Computed values

According to optB86b-vdW on r2SCAN geometries, Zn_Ti in Ti2N [P42/mnm] (remark: not checked against measurements) has a solution energy (against bulk Zn and bulk Ti) of 3.17 eV.
According to RPBE on r2SCAN geometries, Bi_V in VN [P-6m2] (remark: not checked against measurements) has a solution energy (against bulk Bi and bulk V) of 9.17 eV.
According to DFT (r2SCAN), Rh_i in Mo3Si [Pm-3n] (remark: not checked against measurements) has a solution energy (against bulk Rh) of 5.98 eV.
At the DFT (r2SCAN) level, Ir_N in MoN [Pnma] (rich limits set by the pure elements or spontaneous vacancies, ignoring other compounds) (remark: not checked against measurements; the perfect host can distort, which makes this less sure) shows a solution energy (Mo-rich, Ir from bulk Ir) of 5.68 eV and a solution energy (N-rich, Ir from bulk Ir) of 6.71 eV.
According to DFT (r2SCAN), Co_C in ZrC [Fm-3m] (remark: not checked against measurements) has a solution energy (against bulk Co and diamond) of 4.54 eV.
At the DFT (r2SCAN) level, Cr_Pd in Pd2Si [P-62m] (the lowest of the inequivalent sites) (remark: not checked against measurements) shows a solution energy (against bulk Cr and bulk Pd) of 0.89 eV.
According to HSE06 on r2SCAN geometries, a single Ag interstitial in silicon-rich amorphous SiN:H with 13% H content (charge -1, Fermi level at mid-gap, mean over cells' lowest sites) (remark: not checked against measurements; the glass is a bond-switching model) has a solution energy (against a free Ag atom) of -0.63 eV.
According to DFT (r2SCAN), Zn_Al in Mo3Al [Pm-3n] (remark: not checked against measurements) has a solution energy (against bulk Zn and bulk Al) of 0.97 eV.
According to optB86b-vdW on r2SCAN geometries, Ca_Ta in TaN [P-62m] (the lowest of the inequivalent sites, rich limits set by the pure elements or spontaneous vacancies, ignoring other compounds) (remark: not checked against measurements; may not be converged with the cell's size) has a solution energy (Ta-rich, Ca from bulk Ca) of 0.36 eV and a solution energy (N-rich, Ca from bulk Ca) of -2.32 eV.
According to RPBE on r2SCAN geometries, In_Al in Ni2Al3 [P-3m1] (the lowest of the inequivalent sites) (remark: not checked against measurements) has a solution energy (against bulk In and bulk Al) of 1.06 eV.
At the RPBE on rescaled r2SCAN geometries level, the bound P–vacancy pair, with the vacancy on the Al site, in Ti2AlC [P63/mmc] (P next to 6 Ti and 6 Al, including the vacancy's formation, P taken from PH3 with release of H2, removed Al referred to the pure element) (remark: not checked against measurements) shows a solution energy (without zero-point energy) of -0.49 eV and a solution energy (with zero-point energy from r2SCAN) of -0.69 eV.
At the PBE0-D3(BJ) on r2SCAN+rVV10 geometries level, one He atom in vitreous Na2Si2O5 (at one cell's lowest site, centred 2.51 Å from the nearest atom of the undisturbed glass, closest contact He to Na 2.54 Å) (remark: not checked against measurements; a learned potential made the glass) shows a solution energy (from the free gas, negative if bound) of -0.02 eV.
According to DFT (r2SCAN), one excess Au atom in hydrogenated a-SiN at 20 at.% H (charge +2, Fermi level at mid-gap, mean over cells' lowest sites) (remark: not checked against measurements; the glass is a bond-switching model; an electronic state is unsure; charge or spin leaves the guest in some cells; the guest binds to a flaw of the glass in some cells) has a solution energy (against bulk Au) of 4.10 eV and a solution energy (against a free Au atom) of 0.67 eV.
At the DFT (r2SCAN) level, Fe_Si in Ti5Si3 [P63/mcm] (remark: not checked against measurements) shows a solution energy (against bulk Fe and bulk Si) of 2.62 eV.
According to DD-PBE0 on r2SCAN geometries, sp²-bonded a-BN with one extra Rh atom (charge 0, mean over cells' lowest sites) (remark: not checked against measurements; the glass is a bond-switching model; the guest binds to a flaw of the glass in some cells; the glass settled further in some cells) has a solution energy (against a free Rh atom) of -3.70 eV.
At the optB86b-vdW on r2SCAN geometries level, Re_Ru in Ru2Al3 [I4/mmm] (remark: not checked against measurements) shows a solution energy (against bulk Re and bulk Ru) of 1.80 eV.